{"compound": "K2NiMn2S4", "space_group": "C222", "method": "r2SCAN", "E_f [eV per atom]": -1.10}
{"compound": "CuNi4O5", "space_group": "Cmcm, no. 63", "method": "r2SCAN+rVV10", "largest atomic magnetic moment [Bohr magnetons]": 1.57, "μ0M [T]": 0.00, "magnetic energy difference ΔE = E_other − EFM (lowest-energy other order) [meV per magnetic atom]": -98}